First-principles data

Q: What does RPBE+D3 give for a sheet of BiSbSeTe2 (+3.2% uniaxial strain in its plane, at right angles to a shortest lattice vector, other dimensions held)?
A: The electron effective mass is 0.10 m_0.

Task: estimate the LAK result for Sn2ScTaO6 (space group Fm-3m).
Answer: electron effective mass 0.29 m_0

Task: estimate the r2SCAN meta-GGA result for NaMn2InTe4 (space group I-42m).
Answer: electron effective mass 0.73 m_0

Q: What does AM05 give for SnWO5 (space group C2)?
A: The electron effective mass is 1.24 m_0.

Task: estimate the LAK result for YGaN2 (space group I41/amd).
Answer: electron effective mass 0.45 m_0

Q: What does DFT (PBEsol) give for Sn2GeSiO8 (space group Pmmm) (+3% shear strain between [010] and [100])?
A: The electron effective mass is 0.22 m_0.

Task: estimate the DFT-LDA result for Y6InAlN8 (space group P-42m).
Answer: electron effective mass 0.28 m_0

Q: What does PBE+U give for copper gallium disulfide (space group P63/mmc)?
A: The electron effective mass is 0.33 m_0.
As measured, CuGaS2 (I-42d) has an electron mass of 0.13 m_e (phase-shift-difference).

Q: What does DFT (PBEsol) give for ordered Si0.5Ge0.5 (space group R3m) (+0.5% biaxial strain in the (11-20) plane) (remark: doubtful)?
A: The electron effective mass is 0.27 m_0.

Task: estimate the GLLB-SC result for ordered In0.5Ga1.5O3 (space group Cm) (-2% uniaxial strain along [100]).
Answer: electron effective mass 0.27 m_0

Q: What does DFT (PBE) give for Ba3HfTi2O9 (space group Amm2) (+1% uniaxial strain along [001])?
A: The electron effective mass is 0.89 m_0.

Q: What does vdW-DF-C09 give for K2TaNbO6 (space group P4mm) (+1% biaxial strain in the (001) plane) (remark: doubtful)?
A: The electron effective mass is 0.39 m_0.

Task: estimate the PBE+D3(BJ) result for SnTi3N4Cl4 (space group Cmm2) (remark: doubtful).
Answer: electron effective mass 0.68 m_0

Q: What does r²SCAN+D3(BJ) give for ordered In0.5Ga0.5S (space group P-6m2)?
A: The electron effective mass is 0.19 m_0.

Task: estimate the DFT (PBE) result for YScB2O6 (space group R-3) (+2% biaxial strain in the (0001) plane).
Answer: electron effective mass 1.72 m_0

Q: What does PBE+D3(BJ) give for Ca2PF (space group P-3m1)?
A: The electron effective mass is 0.22 m_0.

Q: What does WC give for a sheet of MnBi2Se2Te2?
A: The electron effective mass is 0.72 m_0.

Q: What does DFT (PBE) give for BaPbO3 (space group Imma) (-1.5% uniaxial strain along [100], other dimensions held) (remark: doubtful: the gap is so narrow that the bands may be inverted)?
A: The electron effective mass is 0.66 m_0.

Task: estimate the DFT-LDA result for LiGePO5 (space group Pnma).
Answer: electron effective mass 0.51 m_0

Q: What does DFT (PBEsol) give for nickel tantalate (space group P-1) (+2% biaxial strain in the (001) plane, other dimensions held) (remark: doubtful: the result may have an error that comes from the set-up or the analysis)?
A: The electron effective mass is 4.61 m_0.

Task: estimate the PBEsol+D3 result for Suzuki phase Li6MgF8 (+1% biaxial strain in the (110) plane).
Answer: electron effective mass 0.72 m_0

Q: What does r²SCAN+rVV10 give for Au2BiSbS4 (space group Cc)?
A: The electron effective mass is 1.13 m_0.

Task: estimate the DFT (PBEsol) result for GdYH2O4 (space group Pm).
Answer: electron effective mass 1.57 m_0

Task: estimate the GFN1-xTB (tight binding) result for ordered Ge0.5Si2.5N4 (space group Pm).
Answer: electron effective mass 0.89 m_0